crystal, system, theory, remark, result
Al(CH3)2ClI on Al/Cu-terminated θ-CuAl2(101), -, optB88-vdW//rev-vdW-DF2, the same calculation in rev-vdW-DF2 missed its lab check, formation energy w.r.t. Al(s) + CH4(g) + HCl(g) + HI(g) + H2(g) -2.70 eV
Ir(cod)Cp adsorbed on Ir(111) precovered with 7.4 O per nm², "1.61 nm² cell, cod: 1,5-cyclooctadiene", r²SCAN+rVV10//rev-vdW-DF2, the same calculation in rev-vdW-DF2 missed its lab check on clean surfaces, formation energy (against Ir(cod)Cp(g)) -1.84 eV; weakening of adsorption relative to the clean surface (positive if weaker) -0.28 eV
SiHCH3 on the Mo/Si-terminated (110) surface of tetragonal MoSi2, -, r²SCAN+rVV10//rev-vdW-DF2, the same calculation in rev-vdW-DF2 missed its lab check, "formation energy relative to CH4(g), SiH4(g) and H2(g) -0.98 eV"
SiH2CH3 adsorbed on the silicon-terminated (112) face of tetragonal WSi2 already covered with 16.9 fluorine atoms per square nanometer, periodic surface cell of 1.24 square nanometres, rev-vdW-DF2, this method missed its lab check on clean surfaces; the surface itself rearranges; the layer rearranges into a lower form than its reference; the layer has a lower arrangement that the search missed; may include a further rebuilding of the surface, "formation energy relative to CH4(g), SiH4(g) and H2(g) 0.52 eV"
Co(CH3N(CH2)CH2CH2N(CH3)CH3) adsorbed on Al/Co-terminated CoAl(110) precovered with 5.5 AlCl per nm², periodic surface cell of 0.91 square nanometres, r²SCAN+rVV10//rev-vdW-DF2, the same calculation in rev-vdW-DF2 missed its lab check on clean surfaces; the energy of spin polarization is rev-vdW-DF2's; an adsorbed state may be short-lived; the slab's lower magnetic state isn't used, "formation energy referenced to solid Co and gas-phase CH4, NH3 and H2 6.50 eV"
interstitial C near the interface of nitrided SiO2 on the polar faces of 4H-SiC, "1.8 Å into the amorphous SiO2 from interface 1, the Si face, (0001), of 4H-SiC against nitrided SiO2, bonded to 1 C + 1 H at charge +2, bonded to 1 C + 2 Si at charge -2, Fermi level at the VBM of 4H-SiC, against graphite", HISS, one site in one model; not checked against measurements, "ΔEf, charge state -1 3.77 eV"
interstitial O near the interface of HfSiO4 on Si(001), "0.5 Å into the Si from interface 2, the lower (001) face of Si against HfSiO4, bonded to 3 Si at charge +2, bonded to 2 Si at charge -2, Fermi level at the VBM of Si, against O2 molecules", HSE, one site in one model; not converged with the cell's size; its depth differs with its charge; not checked against measurements, "ΔEf, charge state +2 -1.63 eV; ΔEf, charge state +1 -1.40 eV"
O interstitial near the amorphous HfO2/amorphous In2O3 interface, "6.8 Å into the amorphous In2O3 layer from interface #1, charge-+2 geometry bonded to 1 In + 2 O, charge--2 geometry bonded to 4 In, EF at a-In2O3 VBM, against the O2 molecule", HSE, one site in one model; includes a wider rearrangement of the stack; the defect moves or rebonds away from this site; not converged with the cell's size; its depth differs with its charge; not checked against measurements, "ΔEf, charge state -1 3.76 eV"
cyclo[CH2CHCHCHCHCHCHCH] surface species on rhodium (100), -, RPBE//rev-vdW-DF2, the same calculation in rev-vdW-DF2 missed its lab check, formation energy ΔEf with respect to gaseous CH4 and H2 8.87 eV
O interstitial near the amorphous Al2O3/amorphous InGaZnO4 interface, "6.0 Å into the amorphous InGaZnO4 from interface 2, bonded to 2 O at charge +2, bonded to 1 Ga + 3 In + 1 Zn at charge -2, Fermi level at the VBM of amorphous InGaZnO4, against O2 molecules", HISS, one site in one model; not checked against measurements, "ΔEf, charge state -1 3.88 eV"
interstitial O near the interface of orthorhombic Hf0.5Zr0.5O2(100) on amorphous SiO2, "0.4 Å into the orthorhombic Hf0.5Zr0.5O2 from interface 1, bonded to 1 Hf + 2 O at charge +2, bonded to 1 Hf + 1 Si + 1 Zr at charge -2, Fermi level at the VBM of orthorhombic Hf0.5Zr0.5O2, against O2 molecules", HISS, one site in one model; its depth differs with its charge; not checked against measurements, "ΔEf, charge state +1 -0.81 eV"
single oxygen vacancy near the interface between (100)-oriented orthorhombic HfO2 and the amorphous SiO2 beneath it, "1.9 Å into the amorphous SiO2 from interface 1, at a site bonded to 2 Si, Fermi level at the VBM of orthorhombic HfO2, against O2 molecules", r²SCAN, one site in one model; the defect moves or rebonds away from this site; not converged with the cell's size; not checked against measurements, "ΔEf, charge state +2 2.09 eV"
interstitially incorporated H close to where an amorphous HfO2 film meets a single layer of WS2, "4.3 Å into the amorphous HfO2 from interface 1, bonded to 1 Hf + 1 O at charge +1, bonded to 2 Hf at charge -1, Fermi level at the VBM of monolayer WS2, against H2 molecules", r²SCAN+rVV10, one site in one model; not checked against measurements, "ΔEf, charge state +1 -1.33 eV; ΔEf, charge state 0 2.46 eV"
O interstitial in amorphous In-Ga-Zn-O (In:Ga:Zn = 3:1:1), "site where the defect resides as a peroxide in charge state 0, first O coordinated by In (2.23, 2.26 Å), second O by In (2.08 Å) and Ga (2.14 Å), Fermi level at the conduction band minimum, relative to ½O2", HSE06 (relaxed in HSE06), "a learned potential made the glass; not checked against measurements, and a related check on crystals missed; one site in one model; includes a lasting rearrangement of the glass", ΔEf (charge -1) 0.59 eV; ΔEf (charge -2) -0.47 eV
CCOH adsorbate on Al/Cu-terminated η2-CuAl(001) slab (axes b < c < a), -, rev-vdW-DF2, this method missed its lab check, "formation energy relative to CH4(g), H2O(g) and H2(g) 3.57 eV"
CH2CH2OH adsorbed on Ru(0001) with a precoverage of 2.0 CH2CHCHCH2 nm⁻², periodic surface cell of 1.02 square nanometres, RPBE//rev-vdW-DF2, the same calculation in rev-vdW-DF2 missed its lab check on clean surfaces, "formation energy relative to CH4(g), H2O(g) and H2(g) 2.89 eV; weakening of adsorption relative to the clean surface (positive if weaker) 0.39 eV"
N on O's site in amorphous In-Ga oxide (In:Ga = 1:5), "at an O site originally bonded to Ga at 1.84 Å, Ga at 1.91 Å, Ga at 1.95 Å, Fermi level at the conduction band minimum, against ½N2 and ½O2", HSE, "a learned potential made the glass; not checked against measurements, and a related check on crystals missed; one site in one model", ΔEf (charge +1) 5.84 eV; ΔEf (charge -1) 3.18 eV
CH on Si-terminated TaSi2(10-12) with 15.7 preadsorbed Si atoms per nm², periodic surface cell of 1.53 square nanometres, optB88-vdW//rev-vdW-DF2, "the same calculation in rev-vdW-DF2 missed its lab check on clean surfaces; the surface itself rearranges; the layer rearranges into a higher form than its reference, and a lower one may exist; an adsorbed state may be short-lived; the layer has a lower arrangement that the search missed; the layer is metastable", formation energy ΔEf with respect to gaseous CH4 and H2 0.59 eV; weakening of adsorption relative to the clean surface (positive if weaker) -0.10 eV
a Si vacancy near the interface of SiO2 on Si0.75Ge0.25(110) strained to Si, "2.9 Å into the Si0.75Ge0.25 from interface 1, at a site bonded to 2 Ge + 2 Si, Fermi level at the VBM of Si0.75Ge0.25, against Si", r²SCAN, one site in one model; not checked against measurements, "ΔEf, charge state -2 3.83 eV"
SiICH3 adsorbed on Si/Ti-terminated C54-TiSi2(131) (axes a < b < c), -, r²SCAN+rVV10//rev-vdW-DF2, the same calculation in rev-vdW-DF2 missed its lab check, "formation energy (gas-phase reference states: CH4, SiH4, HI, H2) -1.92 eV"
oxygen vacancy near the interface between a HfO2/SiO2 stack and Si0.75Ge0.25(001) strained to the silicon lattice, "0.9 Å into the amorphous SiO2 from interface 1, the upper (001) face of Si0.75Ge0.25 against SiO2, at a site bonded to 2 Si, Fermi level at the VBM of Si0.75Ge0.25, against O2 molecules", HISS, one site in one model; not checked against measurements, "ΔEf, charge state 0 5.66 eV"
adsorbed CH3CH(CH3)N on Al-terminated Ni2Al3(10-11), -, r²SCAN+rVV10//rev-vdW-DF2, the same calculation in rev-vdW-DF2 missed its lab check, "formation energy relative to CH4(g), NH3(g) and H2(g) 0.84 eV"
O2 molecule at an interstitial site in amorphous InGaZnO with an In:Ga:Zn ratio of 1:4:1, "avg. of sites next to voids, EC − EF = 0, ref. O2(g)", DD-PBE0, "a learned potential made the glass; not checked against measurements, and a related check on crystals missed; without dispersion", ΔEf (charge 0) 1.21 eV; ΔEf (charge -1) -0.11 eV; ΔEf (charge -2) -1.28 eV
NiCl adsorbed on Si-terminated NiSi2(111) precovered with 3.5 N(CH3)2 per nm², 1.15 nm² cell, RPBE//rev-vdW-DF2, the same calculation in rev-vdW-DF2 missed its lab check on clean surfaces, "ΔEf (vs. Ni(s), HCl(g), H2(g)) -0.81 eV; weakening of adsorption relative to the clean surface (positive if weaker) 0.34 eV"